With PBEsol+D3, we obtain for LaAg4Sn [F-43m] (remark: doubtful: it includes the strain energy of another functional's geometry) a formation energy per atom of -0.3 eV atom⁻¹.

Calculations on the (100) surface of Rh2Ge [Pnma] (10.8 Å film) with HSE06 yield a density of states within about 0.2 eV of the Fermi energy of 0.497 states/eV per atom.

With HSE06, we obtain for the (11-20) surface of Ti3TaGa2C2 [P3m1] (6.1 Å film) a density of states within about 0.2 eV of the Fermi energy of 0.401 states/eV per atom.

Calculations on a neutral $\mathrm{V_{Ti}}$ center (site 3 of 3) in tetragonal Ti$_{5}$MoZn$_{4}$ [P4/mmm] (40 atoms per supercell, pure elements as reference) with r²SCAN+rVV10+SOC (remark: doubtful: it includes the strain energy of another functional's geometry) yield an E$_{form}$ of 3.5 eV.

Calculations on chalcopyrite copper gallium telluride(110) surface (6.4 Å thick film) with r2SCAN (remark: doubtful: it includes the strain energy of another functional's geometry) yield a specific surface energy of 0.4 J/m^2.

Calculations on the (10-11) surface of Ti2Se3 [R-3c] (10.3 Å film) with HSEsol yield an ionization energy of 5.2 eV.

Calculations on a $\mathrm{Pb_{Li}}$ center in monoclinic lithium yttrium tungstate [P2/c] (on 1 of 4 sublattice sites) with LDA (remark: doubtful: the moment doesn't fit the electron count, so bands are partly filled on this k-mesh) yield a net spin magnetic moment per cell of 0.833 Bohr magnetons and a highest spin moment of any atom of 0.184 Bohr magnetons.

Calculations on a neutral $\mathrm{V_{Rh}}$ center in rhombohedral Mg$_{4}$Rh$_{2}$AuCu [R$\bar{3}$m] (simulation box of 32 atoms) with HSE06 yield a density of states within about 0.4 eV of the Fermi energy of 0.326 states/eV per atom.